{"formula": "Cd2Si2AsP3", "sg": "C2, monoclinic", "xc": "DD-RSH-CAM with spin-orbit coupling", "theoretical DD-RSH-CAM Eg(min. direct) − Eg(fundamental) [eV]": 0.00}
{"formula": "Ga3VO7", "sg": "R3m, rhombohedral", "xc": "DD-RSH-CAM with spin-orbit coupling", "theoretical DD-RSH-CAM Eg(min. direct) − Eg(fundamental) [eV]": 0.00}
{"formula": "Mg2Sn3O8", "sg": "P-1", "xc": "DD-RSH-CAM with spin-orbit coupling", "theoretical DD-RSH-CAM Eg(min. direct) − Eg(fundamental) [eV]": 0.09}
{"formula": "monoclinic fergusonite lutetium orthoniobate", "xc": "DD-RSH-CAM with spin-orbit coupling", "theoretical DD-RSH-CAM Eg(min. direct) − Eg(fundamental) [eV]": 0.11}
{"formula": "WF6", "sg": "Pnma", "xc": "DD-RSH-CAM with spin-orbit coupling", "theoretical DD-RSH-CAM Eg(min. direct) − Eg(fundamental) [eV]": 0.00}
{"formula": "germanium disulphide", "sg": "I-42d, tetragonal", "xc": "DD-RSH-CAM with spin-orbit coupling", "theoretical DD-RSH-CAM Eg(min. direct) − Eg(fundamental) [eV]": 0.09}
{"formula": "Rb2HfGeO5", "sg": "Cmcm, orthorhombic", "xc": "DD-RSH-CAM with spin-orbit coupling", "theoretical DD-RSH-CAM Eg(min. direct) − Eg(fundamental) [eV]": 0.12}
{"formula": "BaV2O5(SeO3)", "sg": "Pnma, orthorhombic", "xc": "DD-RSH-CAM with spin-orbit coupling", "theoretical DD-RSH-CAM Eg(min. direct) − Eg(fundamental) [eV]": 0.07}
{"formula": "AcWN3", "sg": "R3c", "xc": "DD-RSH-CAM with spin-orbit coupling", "theoretical DD-RSH-CAM Eg(min. direct) − Eg(fundamental) [eV]": 0.12}
{"formula": "La2BeGeO6", "sg": "Fm-3m, cubic", "xc": "DD-RSH-CAM with spin-orbit coupling", "theoretical DD-RSH-CAM Eg(min. direct) − Eg(fundamental) [eV]": 0.00}
{"formula": "Cu3Be2B3Te8", "sg": "P-4, tetragonal", "xc": "DD-RSH-CAM with spin-orbit coupling", "theoretical DD-RSH-CAM Eg(min. direct) − Eg(fundamental) [eV]": 0.00}
{"formula": "cadmium dichloride", "sg": "P-3m1, trigonal", "xc": "DD-RSH-CAM with spin-orbit coupling", "theoretical DD-RSH-CAM Eg(min. direct) − Eg(fundamental) [eV]": 0.07}
{"formula": "TbAgSe2", "sg": "Pnma, orthorhombic", "xc": "DD-RSH-CAM", "remark": "4f levels left out", "theoretical DD-RSH-CAM Eg(min. direct) − Eg(fundamental) [eV]": 0.02}
{"formula": "Cu5AlS4", "sg": "I-4", "xc": "DD-RSH-CAM with spin-orbit coupling", "theoretical DD-RSH-CAM Eg(min. direct) − Eg(fundamental) [eV]": 0.05}
{"formula": "Zn5O4F2", "sg": "Cm, monoclinic", "xc": "DD-RSH-CAM with spin-orbit coupling", "theoretical DD-RSH-CAM Eg(min. direct) − Eg(fundamental) [eV]": 0.00}
{"formula": "GaSn3I5Cl4", "sg": "P-3, trigonal", "xc": "DD-RSH-CAM with spin-orbit coupling", "theoretical DD-RSH-CAM Eg(min. direct) − Eg(fundamental) [eV]": 0.00}
{"formula": "magnesium metavanadate", "sg": "P-31m, trigonal", "xc": "DD-RSH-CAM", "theoretical DD-RSH-CAM Eg(min. direct) − Eg(fundamental) [eV]": 0.06}
{"formula": "CsNdTe2", "sg": "R-3m", "xc": "DD-RSH-CAM", "remark": "4f levels left out", "theoretical DD-RSH-CAM Eg(min. direct) − Eg(fundamental) [eV]": 0.76}
{"formula": "ScGaN2", "sg": "Pna2_1, orthorhombic", "xc": "DD-RSH-CAM with spin-orbit coupling", "theoretical DD-RSH-CAM Eg(min. direct) − Eg(fundamental) [eV]": 0.00}
{"formula": "Ga5V4O16(PO4)·H2O", "sg": "P1, triclinic", "xc": "DD-RSH-CAM with spin-orbit coupling", "theoretical DD-RSH-CAM Eg(min. direct) − Eg(fundamental) [eV]": 0.02}
{"formula": "MgZn4Te5", "sg": "I-4, tetragonal", "xc": "DD-RSH-CAM with spin-orbit coupling", "theoretical DD-RSH-CAM Eg(min. direct) − Eg(fundamental) [eV]": 0.00}
{"formula": "IrAsTe", "sg": "P2_13, cubic", "xc": "DD-RSH-CAM with spin-orbit coupling", "theoretical DD-RSH-CAM Eg(min. direct) − Eg(fundamental) [eV]": 0.56}
{"formula": "MgHg2CdS4", "sg": "I-42m, tetragonal", "xc": "DD-RSH-CAM with spin-orbit coupling", "theoretical DD-RSH-CAM Eg(min. direct) − Eg(fundamental) [eV]": 0.00}
{"formula": "SrIn2S4", "sg": "Fddd", "xc": "DD-RSH-CAM with spin-orbit coupling", "theoretical DD-RSH-CAM Eg(min. direct) − Eg(fundamental) [eV]": 0.02}
{"formula": "Ca2MgSn2S5", "sg": "R-3m, rhombohedral", "xc": "DD-RSH-CAM with spin-orbit coupling", "theoretical DD-RSH-CAM Eg(min. direct) − Eg(fundamental) [eV]": 0.00}
{"formula": "Li2CaSn2Te4", "sg": "R-3m, rhombohedral", "xc": "DD-RSH-CAM with spin-orbit coupling", "theoretical DD-RSH-CAM Eg(min. direct) − Eg(fundamental) [eV]": 0.00}
{"formula": "Cd2I3", "sg": "P-3m1, trigonal", "xc": "DD-RSH-CAM with spin-orbit coupling", "theoretical DD-RSH-CAM Eg(min. direct) − Eg(fundamental) [eV]": 0.25}
{"formula": "NaInSnTeSe6", "sg": "C2, monoclinic", "xc": "DD-RSH-CAM with spin-orbit coupling", "theoretical DD-RSH-CAM Eg(min. direct) − Eg(fundamental) [eV]": 0.62}
{"formula": "Ca2Y2Te5", "sg": "P-3m1", "xc": "DD-RSH-CAM with spin-orbit coupling", "theoretical DD-RSH-CAM Eg(min. direct) − Eg(fundamental) [eV]": 0.76}
{"formula": "LiSrAs", "sg": "P63/mmc", "xc": "DD-RSH-CAM with spin-orbit coupling", "theoretical DD-RSH-CAM Eg(min. direct) − Eg(fundamental) [eV]": 0.11}
{"formula": "BaCaH4", "sg": "P2_1/c, monoclinic", "xc": "DD-RSH-CAM with spin-orbit coupling", "theoretical DD-RSH-CAM Eg(min. direct) − Eg(fundamental) [eV]": 0.17}
{"formula": "BeZnGe2As4", "sg": "I-4, tetragonal", "xc": "DD-RSH-CAM with spin-orbit coupling", "theoretical DD-RSH-CAM Eg(min. direct) − Eg(fundamental) [eV]": 0.31}